First-principles data

Crystal & Case & Theory & Remark & Shortest interfacial Mg-Si bond, adsorbate Mg to substrate Si [Å] & Shortest interfacial Mg-Co bond, adsorbate Mg to substrate Co [Å] & Shortest interfacial C-Co bond, adsorbate C to substrate Co [Å] & Shortest interfacial C-Si bond, adsorbate C to substrate Si [Å] & Shortest interfacial H-Co bond, adsorbate H to substrate Co [Å] & Largest change in Mg–C bond distance upon adsorption [Å] \\
\hline
MgCp2 adsorbed on bare CoSi2(111), ending in a Si-Co-Si trilayer & associative (non-dissociative) adsorption at 0.91 nm⁻² & r2SCAN+rVV10 & partly dissociated, with a bond stretched by over 18% & 2.86 & 2.52 & 2.20 & 2.08 & 1.72 & 1.193 \\